Q: What does r²SCAN give for B4TeSe3S4 (space group P1, no. 1) (remark: doubtful: it includes the strain energy of another functional's geometry)?
A: The energy of mixing from BSeS and BTeS in the P-1 structure is 1.803 meV/atom.